Computed values

At the LAK on r²SCAN geometries level, a Zn atom (with a share of the trapped electrons; neighbours O at 1.83 and 1.87 Å; nearest metal In at 2.59 Å; 2.25 Å from the defect) at an O vacancy (charge 0; the missing O was bonded to 2 In and 1 Zn; nearest metals In at 1.8 Å, Zn at 2.2 Å, In at 2.5 Å, Ga at 3.3 Å and In at 3.6 Å) in underdense amorphous InGaZnO4 of density 4.75 g/cm³ (remark: such values missed their lab check; a learned potential made the glass; includes a lasting rearrangement of the glass; the sign means little, as η is near 1) shows a quadrupole coupling C_Q of ⁶⁷Zn of 44.4 MHz and a field-gradient asymmetry η of 0.89.